formula	symmetry	method	volume-normalized absorption cross section of a small nanosphere in water (400–700 nm) [μm²/μm³]	volume-normalized absorption cross section of a small nanosphere in water (700–1350 nm) [μm²/μm³]
LaY2Pt4	Immm	DFT (r2SCAN)	11	7.9